First-principles data

1. Ba2AsSe4 in P21/m: r2SCAN+rVV10 occupied Se 4p band center relative to the Fermi level -2.52 eV
2. AuGe4Te5 in I4/mmm: r2SCAN+rVV10 occupied Te 5s band center relative to the Fermi level -11.60 eV, 5p orbital population per Te atom (occupied states) 4.1, occupied Te 5p band center relative to the Fermi level -3.32 eV
3. Bi5In5Ca2 in C2/m: r2SCAN+rVV10 occupied Bi 6p band center relative to the Fermi level -2.54 eV
4. Y3Te2Se2 in C2/m: r2SCAN+rVV10 occupied Se 4p band center relative to the Fermi level -4.53 eV